HSE run on theta-Al2O3, vacancy–nitrogen complex (Vac_Al–N_O), charge +1, spin 1/2, on the Al site with 4 O at a mean 1.77 Å and the O site with 3 Al at a mean 1.83 Å, about C1 symmetry, nucleus: O with 1 N at 1.20 Å and 2 Al at 2.00 to 2.07 Å, 1.2 Å from the atom with the most spin (remark: the sign means little, as η is near 1) finished: ¹⁷O quadrupole coupling constant = -5.61 MHz, EFG asymmetry (Vxx − Vyy)/Vzz = 0.98
ωB97M-V/SMD//B3LYP-D4 run on the aqueous cleavage of the Ge-Ge bond of GeH-Ge at a corner of a ten-atom cage cut from germanium and capped with H, as on a (111) face (a cluster model of germanium) by OH⁻, 3 further explicit waters, etchant at 1 mol/L, direct path with no adduct (remark: this method missed its lab check; no saddle was found, so a constrained structure stands in for it) finished: electronic energy of the first transition state relative to the separated reactants (Ge-O forms and Ge-Ge breaks) = 23.0 kJ/mol
transition-state theory with Eckart tunneling on ωB97M-V//ωB97X-D3(BJ) run on protonolysis channel of the gas-phase Ti(CH3)Cl3 + HN(CH3)2 reaction leading to Ti(N(CH3)2)Cl3 + CH4 (remark: this method missed its lab check on rates) finished: base-10 logarithm of the limiting high-pressure rate constant k∞ in cm³ molecule⁻¹ s⁻¹ at 100 °C = -22.8, base-10 logarithm of the limiting high-pressure rate constant k∞ in cm³ molecule⁻¹ s⁻¹ at 200 °C = -21.3, base-10 logarithm of the limiting high-pressure rate constant k∞ in cm³ molecule⁻¹ s⁻¹ at 300 °C = -20.2, base-10 logarithm of the limiting high-pressure rate constant k∞ in cm³ molecule⁻¹ s⁻¹ at 400 °C = -19.4
r2SCAN ΔSCF on r2SCAN+rVV10 geometries run on bare NiAl (110) substrate, C atom (in a molecule with no bond to the surface; bonded to 3 H and Pt; one of 3 alike) of intact adsorbed Pt(MeCp)Me3, surface concentration Γ = 1.08 nm⁻² (remark: its lab check passed, but had no case like this; the hole is probably overscreened in this small cell; a charge-transfer final state, so the main line may lie higher) finished: C 1s core-level binding energy relative to EF (calibrated against one experimental peak) = 284.06 eV
HSE06 ΔSCF on r2SCAN+rVV10 geometries run on dimerized Si(100) (2×1) fully covered by NH2/H pairs, one per dimer, with the NH2 groups in line along one side of the row, Si atom (in H2ISi; bonded to 2 H and I, and to N of the surface) of reacted SiH2I2 (split into H2ISi (on N) and I (with no bond to the surface)), surface concentration Γ = 0.85 nm⁻² (remark: its lab check passed, but had no case like this; other products may be lower) finished: BE(Si 2p3/2) relative to E_vac of the surface prior to adsorption (single-line experimental calibration) = 106.44 eV, Si 2p3/2 BE shift from the substrate signal = 3.08 eV
r2SCAN+rVV10 run on α-cristobalite SiO2(101) surface with 4.9 single silanol groups per nm², band of the Si-O stretch of OH bonded to Hf and Si (one mode per cell) at the reacting site after the step O-Hf(OMe)3* → O-HfH(OMe)2* + H2C=O (earlier: Hf(OMe)4 monomer binds at O-H and loses OMe as MeOH), slab model with a cell area of 1.6 nm² (remark: not checked against measurements; the product may have lower forms) finished: infrared intensity I⊥ (per cell, field perpendicular to the surface plane) = 63 km/mol
HSE06 on r2SCAN+rVV10 geometries run on zb-BeO:Zn with Zn on 4.17% of cation sites, zero external stress, random alloy modelled by one Be46Zn2O48 SQS (remark: this method missed its lab check) finished: calculated band gap (counting any defect levels) = 8.47 eV
rev-vdW-DF2 run on the reaction CH3CH2OH* → CH3CHOH* + H* on Ir(111) precovered with 3.1 acac per nm², 1.61 nm² cell, acac: acetylacetonate (remark: this method missed its lab check on clean surfaces' barriers; the layer has a lower arrangement that the search missed; the search may have missed a lower arrangement of the layer) finished: transition-state energy relative to the adsorbed reactant = 0.91 eV, apparent activation barrier, referenced to the gas-phase reactant = 0.42 eV
HSE run on rhombohedral LaAlO3 in R-3c, Mo on Al's site (remark: less sure for a partly filled d or f shell; r2SCAN misplaces the host's 4f levels; the host's gap may be too narrow) finished: trap level Et − Ev (3+/2+) = 2.02 eV, trap depth Ec − Et (3+/2+) = 3.45 eV, trap level Et − Ev (2+/+) = 2.67 eV, trap depth Ec − Et (2+/+) = 2.81 eV, trap level Et − Ev (+/0) = 3.31 eV, trap depth Ec − Et (+/0) = 2.17 eV
LAK ΔSCF on r2SCAN geometries run on a-InGaZnO (In:Ga:Zn = 1:1:2), defect-free, melt-quenched sample 8 (remark: such values missed their lab check; a learned potential made the glass) finished: shift of the mean ΔBE (O 1s − In 3d) from its value in crystalline In2O3 = 0.09 eV, Δ[EB(O 1s) − EB(Ga 2p)] (mean binding energies, relative to crystalline β-Ga2O3) = -0.34 eV, shift of the mean ΔBE (O 1s − Zn 2p) from its value in crystalline ZnO = -0.54 eV
r²SCAN run on cubic Ru in Fm-3m, under (111)[1-10] shear, all other stress components relaxed (remark: past the first instability in r2SCAN) finished: volumetric strain at a shear strain of 10.5% = 0.5 %, volumetric strain at a shear strain of 14% = 0.8 %, volumetric strain at a shear strain of 17.5% = 1.3 %, volumetric strain at a shear strain of 21% = 1.8 %, volumetric strain at a shear strain of 24.5% = 2.3 %
HSE run on monoclinic ZrO2 in P2_1/c, vacancy–tantalum complex (Vac_O–Ta_Zr), most favourable atomic arrangement for each defect charge (remark: not checked against measurements) finished: Ω_rel at q = 0 = -4.4 Å³